- manganese nickel silicide MnNi2Si (Fm-3m, No. 225), (110) surface plane, 4.0 Å thick film: DFT-PBE electronic density of states near the Fermi level (within about 0.2 eV) 0.614 states/eV per atom, spin polarization ratio near the Fermi energy -9.41 %, highest spin moment of any atom 3.859 μB
- indium aluminum arsenide InAlAs2 (P-3m1, No. 164): r2SCAN+D4 electronic density of states near the Fermi level (within about 0.2 eV) 0.323 states/eV per atom, Fermi-surface average of v_F 6.134 10⁵ m/s
- Si2GeC (P6_3mc, No. 186), N at the C position (NC), 1 in every 8 substituted: DFT-PBE electronic density of states near the Fermi level (within about 0.4 eV) 0.209 states/eV per atom
- FePTe3, sheet: rVV10 computed E_gap (HOMO-LUMO) 0.064 eV
- NbMo5 intermetallic (Cmmm, No. 65): PET-OMAD-S (machine-learned potential) formation enthalpy -0.1 eV per atom
- orthorhombic PdSi, (001) surface plane, 18.3 Å thick film: r2SCAN+rVV10+SOC electronic density of states near the Fermi level (within about 0.2 eV) 0.319 states/eV per atom
- K4Na2Al2As3P (P1, No. 1), neutral As antisite on the Al site (AsAl), simulation box of 24 atoms: PBEsol+D3 computed largest gap near E_F 0.659 eV, computed E_gap (HOMO-LUMO) 0.659 eV
- TiSiO4 (P2): DFT-PBE computed energy gap 4.0 eV
- Nb2CN (Pnnm, No. 58): DFT-PBE volumetric mass density 8.030 g/cc, mean NN distance 2.210 angstrom, average distance from N to its 6 nearest neighbors 2.231 angstrom, average distance from C to its 6 nearest neighbors 2.220 angstrom
- GeSi5N8 (I-4, No. 82), Al at the Si position (AlSi) (site 2 of 2), with 20% aluminum: MS2 net μ_spin per cell 1 μB, highest spin moment of any atom 0.109 μB
- vanadium molybdenum nitride VMoN2 (P-3m1, No. 164), neutral interstitial H atom (H_i), relative to the pure elements, supercell of 36 atoms: DFT-PBEsol E_f 1.9 eV
- chromium boride Cr3B4 (Immm, No. 71), (100) surface plane, 5.8 Å thick film: DFT-PBE (remark: doubtful) mean NN distance 1.897 angstrom, slab thickness between the outermost nuclei 4.619 angstrom, shortest interatomic contact 1.716 angstrom